AlIn2P3 (space group Cmc21)
functional: HSE06 hybrid DFT
volume: 23.8 Å³ per atom